{"compound": "ordered Ga0.5Al0.5P", "space_group": "P3m1", "method": "GGA-PBE", "formation energy [eV/atom]": -0.5}
{"compound": "MgZn2S2Se", "space_group": "P3m1", "method": "GGA-PBEsol", "formation energy [eV/atom]": -1.0}
{"compound": "InGa2Sb3", "space_group": "Imm2", "method": "PBE+D3", "remark": "doubtful: it includes the strain energy of another functional's geometry", "formation energy [eV/atom]": -0.1}
{"compound": "CuAu-ordered Ga0.5Al0.5N", "method": "LDA", "formation energy [eV/atom]": -1.5}
{"compound": "BaSr2S3", "space_group": "P-3m1", "method": "PET-OMat-S (machine-learned potential)", "formation energy [eV/atom]": -2.1}
{"compound": "BaMgSeTe", "space_group": "R3m", "method": "revPBE+D3(BJ)", "formation energy [eV/atom]": -1.5}
{"compound": "NiRh2F8", "space_group": "P2_1/c", "method": "PBE+U", "formation energy [eV/atom]": -1.8}
{"compound": "AlB5N6", "space_group": "P-6m2", "method": "LDA", "remark": "doubtful: it includes the strain energy of another functional's geometry", "formation energy [eV/atom]": -1.2}
{"compound": "InTiCN", "space_group": "R3m", "method": "GGA-PBE", "formation energy [eV/atom]": -0.1}
{"compound": "ordered Sn0.5Si0.25Ge0.25Te2", "space_group": "Pmmm", "method": "GGA-PBEsol", "formation energy [eV/atom]": 0.2}
{"compound": "HgP2", "space_group": "P43212", "method": "PET-OMat-S (machine-learned potential)", "formation energy [eV/atom]": 0.1}
{"compound": "WMoSe2Te2", "space_group": "P3m1", "method": "LDA", "remark": "doubtful: it includes the strain energy of another functional's geometry", "formation energy [eV/atom]": -0.3}